DFT results

When Ni4Au2CuAgPb8 (C2/m) (at 1 GPa) is calculated with hybrid DFT (HSE06), the computed Eg is 0.00 eV.